First-principles data

When Cl1 In1 Li1 P1 (No. 160) is calculated with GW (G0W0 from PBE), the theoretical lowest direct band-gap energy E_dir is 2.250 eV.

We ran PBEsol on K2ZrWO6 (P4/mmm) and found that its formation energy from the elements is -2.5 eV/atom.

We ran RPBE on Cd2 O1 Te1 (No. 156) and found that its average DOS within approximately ±0.2 eV of the Fermi level is 0.242 states/eV per atom and its ⟨vF⟩ is 3.235 10⁵ m/s.

We ran HSE06 on 2H-WSe2 (P63/mmc) and found that its theoretical VBM–CBM gap is 1.5 eV. Measurements on it find a band gap of 1.2 eV (n-type).

When Br4 Cu1 In1 (No. 12) is calculated with PBE+D3(BJ), the volume per atom is 27 Å³ per atom.

When As2 B3 P1 (No. 44) is calculated with rev-vdW-DF2, the volume per atom is 13 Å³ per atom.

When LaScO3 (P3m1) is calculated with r2SCAN+rVV10, the formation energy from the elements is -3.7 eV/atom.

When Ge6 N8 Sr1 (No. 44) (at the lattice parameters of SrSi6N8) is calculated with r²SCAN, the average nearest-neighbor distance is 1.834 angstrom and the average distance from the Ge site to its first coordination shell is 1.798 angstrom.